Calculated properties

HSE06//r²SCAN+rVV10 run on initially unpassivated, dimerized silicon (100) in the buckled p(2×2) structure, after adsorbing 8.5 fluorine atoms per nm², 1.18 nm² surface cell (remark: a rebuilt layer, which a real surface needn't reach; r2SCAN+rVV10 missed its lab check on level shifts) finished: HOMO level of the slab relative to vacuum = -7.08 eV, E_CBM − E_vac of the slab = -5.40 eV